Computed values

- O vacancy with added N near the amorphous SiO2/amorphous InGaZnO4 interface, in the amorphous InGaZnO4, 6.4 Å away from interface 1: TASK (remark: one site in one model; includes a wider rearrangement of the stack; an unsure charge correction; the same calculation in HSE06 missed its lab check) transition level above valence band of amorphous InGaZnO4 (+4/-1) 1.16 eV
- O_i point defect near the interface of a-Al2O3 on a-InGaZnO4, 2.3 Å from interface 1 in a-InGaZnO4, bonded to 2 O for q = +2 and to 2 Ga + 1 Zn for q = -2: HSE06 hybrid DFT (remark: one site in one model; the glass itself may hold the carrier; includes a wider rearrangement of the stack; the defect moves or rebonds away from this site; this method missed its lab check) transition level above valence band of amorphous InGaZnO4 (+2/0) 0.91 eV, transition level below conduction band of amorphous InGaZnO4 (+2/0) 1.71 eV, transition level above valence band of amorphous Al2O3 (+2/0) 0.50 eV, transition level below conduction band of amorphous Al2O3 (+2/0) 4.94 eV